Computed values

We ran DFT (PBEsol) on Mg2Cd in Cmcm and found that its mean distance from Mg to its 12 nearest neighbours is 3.095 Å.